{"formula": "orthorhombic RbKAuSb", "sg": "Ama2", "xc": "HSE06", "calculated band-gap energy [eV]": 1.6}
{"formula": "tetragonal CdAg2SnS4", "sg": "I-4", "xc": "DD-RSH-CAM+SOC", "calculated band-gap energy [eV]": 1.8}